Computed values

La6Ru3Bi (#11) | r2SCAN | Drude plasma frequency 1.64 eV | v_F,rms 2.39 ×10⁵ m/s | λ × ρ_0 47.5 ×10⁻¹⁶ Ω m² | minimum unscreened plasma frequency 1.39 eV | max. plasma freq. 1.78 eV | resistivity × MFP along the best axis 41.8 ×10⁻¹⁶ Ω m²
Sr4PtCu3 (#25) | r2SCAN | Drude plasma frequency 3.54 eV | v_F,rms 5.45 ×10⁵ m/s | λ × ρ_0 22.7 ×10⁻¹⁶ Ω m² | minimum unscreened plasma frequency 2.36 eV | max. plasma freq. 4.50 eV | resistivity × MFP along the best axis 14.4 ×10⁻¹⁶ Ω m²